crystal, system, theory, remark, "In 3d5/2 core ionization energy (relative to the vacuum level of the surface with no adsorbate, calibrated using one experimental peak) [eV]"
clean In0.5Ga0.5As(110), "surface In atom (bonded to 3 As, and to I of the adsorbate; 0.3 Å below the adsorbate-free surface's top heavy atom) beside reacted SiH2I2 (split into H2ISi (on As) and I (on In)), adsorption density 0.69 nm⁻²", HSE06 ΔSCF on r2SCAN+rVV10 geometries, "its lab check passed, but had no case like this; the alloy is an ordered stand-in; its calibration, in a metal, may not carry over; other products may be lower", 449.21
clean InP(110), "surface In atom (bonded to 3 P, and to As of the adsorbate; 0.5 Å below the adsorbate-free surface's top heavy atom) beside intact adsorbed AsH3, adsorption density 0.68 nm⁻²", HSE06 ΔSCF on r2SCAN+rVV10 geometries, "its lab check passed, but had no case like this; its calibration, in a metal, may not carry over", 449.33
hydroxylated (111) surface of bixbyite-type In2O3 with a bridging OH coverage of 3.4 nm⁻², "surface In atom (bonded to 5 O, and to O of the adsorbate; 1.4 Å below the adsorbate-free surface's top heavy atom; one of 2 alike) beside the adsorbed product of the step OH* + CF3COOH → O2CCF3* + H2O, adsorption density 0.56 nm⁻²", PBEsol ΔSCF on r2SCAN+rVV10 geometries, "its lab check passed, but had no case like this; its calibration, in a metal, may not carry over; the product may have lower forms", 448.39
"HfO2(-111) (monoclinic, hydroxylated, 2.3 terminal OH + 2.3 bridging OH + 2.3 H2O per nm²)", "In atom (in C2H6In; bonded to 2 C, and to 2 O of the surface) of the adsorbed product of the step O-H* + InMe3 → O-InMe2* + CH4, adsorption density 0.76 nm⁻²", HSE06 ΔSCF on r2SCAN+rVV10 geometries, "its lab check passed, but had no case like this; its calibration, in a metal, may not carry over; the product may have lower forms", 449.48